{"compound": "manganese aluminum germanide (MnAlGe)", "space_group": "Pnma, no. 62", "system": "(210) slab, outermost layer MnAlGe, subsurface MnAlGe", "method": "DFT-r2SCAN", "surface relaxation Δz of the outer Mn atoms (relative to the slab center, outward positive) [Å]": -0.07, "surface relaxation Δz of the outer Al atoms (relative to the slab center, outward positive) [Å]": 0.01}
{"compound": "YVO₈Se₂ (110) surface", "space_group": "Aem2, no. 39", "system": "outermost layer O, subsurface O and O", "method": "DFT-r2SCAN", "surface relaxation Δz of the outer O atoms (relative to the slab center, outward positive) [Å]": -0.33}
{"compound": "Rb2ZnBr4", "space_group": "Pnma", "system": "(010) surface, ending in Br over Rb2ZnBr2", "method": "r2SCAN+rVV10", "surface relaxation Δz of the outer Br atoms (relative to the slab center, outward positive) [Å]": -0.08}
{"compound": "barium uranium titanium oxide (BaUTiO₆)", "space_group": "P2₁/c, no. 14", "system": "(001) slab, outermost layer O, subsurface O and U", "method": "DFT-r2SCAN", "surface relaxation Δz of the outer O atoms (relative to the slab center, outward positive) [Å]": 0.03}
{"compound": "Ag₂BaSiSe₄ (101) surface", "space_group": "I4̄2m, no. 121", "system": "outermost layer a half-occupied layer of Ba, subsurface Se", "method": "r2SCAN+rVV10", "surface relaxation Δz of the outer Ba atoms (relative to the slab center, outward positive) [Å]": -0.47}
{"compound": "Rb2NaMoF6", "space_group": "Fm-3m", "system": "(110) surface, ending in 2 F over Rb2NaMoF2", "method": "r2SCAN+U", "surface relaxation Δz of the outer F atoms (relative to the slab center, outward positive) [Å]": -0.16}
{"compound": "Ca₄Ni₂Zn₃ intermetallic", "space_group": "C2/m, no. 12", "system": "(010) slab, outermost layer Ca₄Ni₂Zn₃, subsurface Ca₄Ni₂Zn₃", "method": "DFT-r2SCAN", "surface relaxation Δz of the outer Ca atoms (relative to the slab center, outward positive) [Å]": 0.16, "surface relaxation Δz of the outer Ni atoms (relative to the slab center, outward positive) [Å]": -0.29, "surface relaxation Δz of the outer Zn atoms (relative to the slab center, outward positive) [Å]": -0.15}
{"compound": "cesium copper scandium telluride (CsCu₂Sc₃Te₆)", "space_group": "C2/m, no. 12", "system": "(201̄) slab, outermost layer a half-occupied layer of Cs, subsurface Te", "method": "r2SCAN+rVV10", "surface relaxation Δz of the outer Cs atoms (relative to the slab center, outward positive) [Å]": -0.53}
{"compound": "niobium chromium silicide (Nb₄CrSi₃)", "space_group": "I4/mcm, no. 140", "system": "(101) slab, outermost layer Nb, subsurface Si", "method": "DFT-r2SCAN", "surface relaxation Δz of the outer Nb atoms (relative to the slab center, outward positive) [Å]": -0.32}
{"compound": "SbSiTe3", "space_group": "R-3", "system": "(0001) surface, ending in 3 Te over Si", "method": "r2SCAN+rVV10", "surface relaxation Δz of the outer Te atoms (relative to the slab center, outward positive) [Å]": 0.01}
{"compound": "lanthanum molybdenum nitride (La₃MoN₅)", "space_group": "I4/mcm, no. 140", "system": "(112) slab, outermost layer a half-occupied layer of La₄N₂, subsurface 2 N", "method": "DFT-r2SCAN", "surface relaxation Δz of the outer N atoms (relative to the slab center, outward positive) [Å]": -0.05}
{"compound": "CsSH (101) surface", "space_group": "I4/m, no. 87", "system": "outermost layer H, subsurface CsS₂H", "method": "r2SCAN+rVV10", "surface relaxation Δz of the outer H atoms (relative to the slab center, outward positive) [Å]": 0.26}